When Sc$_{4}$SbTe$_{4}$ [C2/m] (-1% uniaxial strain along [001]) is calculated with r²SCAN (remark: without LO-TO splitting), the ω$_{max}$(Γ) is 230 cm⁻¹.
When ordered Hg$_{0.25}$Mg$_{0.5}$Zn$_{0.25}$Se$_{0.25}$Te$_{0.75}$ [Amm2] is calculated with GGA-PBEsol, the ΔH$_{f}$ is -0.58 eV per atom.